Calculated properties

compound	space group	case	method	remark	result
SrPd3Au2	P6/mmm	neutral Sr-on-Au antisite, 36-atom cell	TASK	-	density of states within about 0.4 eV of the Fermi level 0.377 states/eV per atom
C₂NTi₆	P4₂/mnm	-	DFT (PBEsol)	-	density of states within about 0.4 eV of the Fermi level 0.619 states/eV per atom; shear modulus (Hill average) 121.6 GPa; Young's modulus (Hill average) 304.5 GPa; elastic constant C11 335.5 GPa; elastic constant C12 156.0 GPa; elastic constant C13 111.3 GPa
La₂MgSn₉	P4/mmm	neutral Sn vacancy (VSn) (site 1 of 4), 24 atoms per supercell	DFT (PBEsol)	doubtful	density of states within about 0.4 eV of the Fermi level 0.565 states/eV per atom
AlAuPd₄	C2/m	neutral Au vacancy (VAu), 36 atoms per supercell	r2SCAN+SOC	-	density of states within about 0.4 eV of the Fermi level 0.544 states/eV per atom
Fe₂NbP₂Zr	Pmn2₁	-	WC	-	density of states within about 0.4 eV of the Fermi level 0.664 states/eV per atom
Al₂Ga₂La	I4/mmm	Ge at the Al position (GeAl), with 25% germanium	SCAN	-	density of states within about 0.4 eV of the Fermi level 0.430 states/eV per atom
Ga₅MnZr	P4/mmm	neutral Ga vacancy (VGa) (12-fold site), 28 atoms per supercell	BEEF-vdW	-	density of states within about 0.4 eV of the Fermi level 0.453 states/eV per atom; spin polarisation near the Fermi level -26.51 %; net spin moment of the cell 7.668 μB; largest spin moment on one atom 2.193 μB
TaMo3Se7Te	P3m1	Br substituting for Te, 1 in 4	r2SCAN+D3(BJ)	doubtful: the cells may differ in a second way, such as a distortion that only some of them made, so their differences needn't come from the stated change	density of states within about 0.4 eV of the Fermi level 0.255 states/eV per atom
FeNb₂Ta₃	Cmmm	neutral Ta-on-Nb antisite defect (TaNb), 24 atoms per supercell	HSE03	-	density of states within about 0.4 eV of the Fermi level 0.990 states/eV per atom; spin polarisation near the Fermi level 2.66 %; largest spin moment on one atom 2.861 μB
AlAsIn₂N₂	Imm2	Ge at the In position (GeIn), substitution level 1/10	DFT (PBEsol)	-	density of states within about 0.4 eV of the Fermi level 0.111 states/eV per atom
PtSe₂TaTe₂	P-3m1	-	optB88-vdW	-	density of states within about 0.4 eV of the Fermi level 0.401 states/eV per atom
Ti2MoCu	P4/mmm	-	DFT (PBEsol)	-	density of states within about 0.4 eV of the Fermi level 0.955 states/eV per atom